DFT results

Crystal	Symmetry	Functional	V/N [Å³/atom]
Sr2AsBr	C2/m, no. 12	GGA-PBEsol	32